crystal; space group; method; crystallographic density D_x [g cm⁻³]; average nearest-neighbor distance [Å]; length of lattice vector a [Å]; b [Å]; c [Å]; avg. NN distance at the Zr site (2 neighbors) [Å]
ZrSi2CGe2; Imm2; DFT (PBEsol); 4.567; 2.179; 3.149; 3.872; 18.18; 2.181